monoclinic HfO2 [P2_1/c], O vacancy defect paired with In on the Hf site, on the O site with 3 Hf neighbours at a mean 2.08 Å, net spin 1 μB at charge 0 and 0 μB at charge -1
functional: r²SCAN
remark: one charge is never the lowest (negative U); one vibration describes it poorly; the host also self-traps holes; such values missed their lab check
emission width at 0 K (hole capture at charge -1): 0.45 eV

β-Si3N4 [P6_3/m], N vacancy defect paired with a Si antisite on the N site, on the N site with 3 Si neighbours at a mean 1.73 Å and the N site with 3 Si neighbours at a mean 1.74 Å, net spin 0 μB at charge +2 and 1 μB at charge +1, in a metastable form at charge +2
functional: DD-r2SCAN
remark: such values missed their lab check
emission width at 0 K (electron capture at charge +2): 0.60 eV
emission width at 0 K (hole capture at charge +1): 0.56 eV